DFT results

[revPBE] Cu2Ge2La (space group I4/mmm, #139), at 8 GPa: density of states within about 0.2 eV of the Fermi level = 0.267 states/eV per atom
[DFT-PBEsol] CaCrMoO6 (space group P312, #149): density of states within about 0.2 eV of the Fermi level = 0.559 states/eV per atom, spin polarisation near the Fermi level = 100 %, largest spin moment on one atom = 1.874 μB